Ge dangling bond bonded to two Si atoms and one Ge atom near the interface between SiO2 and fully relaxed Si0.25Ge0.75(001), d_int = 1.4 Å (in Si0.25Ge0.75, from interface #1)
functional: HISS
remark: one site in one model; the same calculation in HSE06 failed its lab check on Si and SiC
transition level above valence band of Si0.25Ge0.75 (+1/0): 0.05 eV
transition level above valence band of Si0.25Ge0.75 (0/-1): 0.78 eV